Simulation summary

## Ga_Si close to the SiO₂–Si₃N₄ interface, at a depth of 1.1 Å in amorphous SiO₂ from interface 2, with 1 N and 3 O nearest neighbors
HSE results
remark: one site in one model; this method missed its lab check
A_iso(14N) of the atom with the highest spin population, q = 0: 24.5 MHz